Computed values

Compound, System, Functional, Remark, Principal ¹¹¹Cd hyperfine value (smallest in size) [MHz], Principal ¹¹¹Cd hyperfine value (middle in size) [MHz], Principal ¹¹¹Cd hyperfine value (largest in size) [MHz]
gallium monophosphide (GaP), "Cd-Cd pair (Cd_Ga–Cd_Ga), charge -1, spin 1/2, about C2v symmetry, nucleus: Cd with 4 P at 2.48 to 2.52 Å, part of the defect, 2.52 Å from the atom with the most spin, mean of 2 alike", HSE, the isotropic part lacks core polarization, 81.8, 155, 169